DFT results

| Formula | Symmetry | Theory | Remark | Energy of mixing ΔE_mix (reference states: Pb₅SnS₆ and Pb₅SnSe₆, both in space group P2/m) [meV per atom] |
|---|---|---|---|---|
| Pb₅S₂Se₄Sn | P2/m, No. 10 | r2SCAN-L | doubtful: it includes the strain energy of another functional's geometry | 10.02 |